First-principles data

r2SCAN meta-GGA run on SiC (P63mc, #186), Ta_Si at the C core of the vacancy-type Frank partial, 4H polytype, b = 1/4[0001], u = ⟨11-20⟩, stacking-fault plane (0001), lowest-energy core model found, linear defect density 1 per 12.3 Å finished: dNN(Ta), bulk, q = +1 = 2.02 Å, Löwdin atomic charge on Ta in the bulk (q = +1) = 1.27 e